Compound & Space group & System & Method & Remark & Result \\
\hline
alpha-Al2O3 & R-3c & Ge on Al's site, net spin 1 μB at charge -2 and 0 μB at charge -3 & DFT (r2SCAN) & one charge is never the lowest (negative U) & mass-weighted lattice relaxation ΔQ between the -2 and -3 charge states 3.34 amu^½ Å; ΔR$_{max}$ between charge states -2 and -3 0.57 Å \\
low quartz (silica) & - & vacancy–carbon defect pair ($\mathrm{V_{O}}$–$\mathrm{C_{O}}$), total magnetic moment 1 μB for q = +1 and 2 μB for q = 0 & HISS & the spin is unsure & mass-weighted lattice relaxation ΔQ between the +1 and 0 charge states 3.72 amu^½ Å; ΔR$_{max}$ between charge states +1 and 0 0.59 Å \\